| crystal | symmetry | case | theory | calculated Kane parameter E_p for the transition across the lowest direct bandgap [eV] |
|---|---|---|---|---|
| CsLu6SbS11 | Pm | gap: HSE06, wavelength: 589, thickness: 500 | r2SCAN+rVV10 | 0.61 |
| pyrargyrite (Ag₃SbS₃) | - | gap: HSE06, wavelength: 589, thickness: 500 | r2SCAN+rVV10 | 0.04 |
| Lu2CdSe4 | Fd-3m | gap: G0W0, wavelength: 589, thickness: 500 | r2SCAN+rVV10 | 1.79 |
| beta-TeO₃ | - | gap: HSE06, wavelength: 589, thickness: 500 | r2SCAN meta-GGA | 0.00 |
| rhombohedral Sb₂Te₃ | - | gap: HSE06, wavelength: 589, thickness: 500 | r2SCAN+D4 | 0.60 |
| KLiP₂O₆ | No. 5 | gap: HSE06, wavelength: 589, thickness: 500 | r2SCAN meta-GGA | 0.34 |
| ZnNH | Cc | gap: G0W0, wavelength: 589, thickness: 500 | r2SCAN meta-GGA | 1.79 |
| Pb₃Cd₄Te₂I₁₀ | No. 164 | gap: HSE06, wavelength: 589, thickness: 500 | r2SCAN+rVV10 | 0.40 |
| K₂NiI₆ | No. 128 | gap: HSE06, wavelength: 589, thickness: 500 | r2SCAN+rVV10 | 0.02 |
| Lu₄BiO₄Br | No. 74 | gap: HSE06, wavelength: 589, thickness: 500 | r2SCAN meta-GGA | 0.00 |
| RbLu₂F₇ | No. 59 | gap: HSE06, wavelength: 589, thickness: 500 | r2SCAN+rVV10 | 0.84 |
| PtC₂O₂Cl₂ | No. 63 | gap: HSE06, wavelength: 589, thickness: 500 | r2SCAN+D4 | 1.44 |